compound & system & functional & remark & electron-impact total ionization cross section (TICS) at 10 eV [Å²] & electron-impact total ionization cross section (TICS) at 12 eV [Å²] & electron-impact total ionization cross section (TICS) at 15 eV [Å²] & electron-impact total ionization cross section (TICS) at 20 eV [Å²] & electron-impact total ionization cross section (TICS) at 30 eV [Å²] & electron-impact total ionization cross section (TICS) at 50 eV [Å²] \\
\hline
gaseous AlBrI2 & name: bromodiiodoaluminium & binary-encounter-Bethe (BEB) theory on Hartree-Fock orbitals with an ωB97M-V threshold & not checked against measurements & 0.0303 & 1.07 & 4.22 & 8.78 & 13.7 & 16.5 \\